First-principles data

[r2SCAN meta-GGA] BiSbOSe2 (Cmc21) (remark: doubtful: the cell and its end members may not have kept one structure): E_mix (ref. Bi2OSe2 and Sb2OSe2, both Cmc21) = 25.47 meV/atom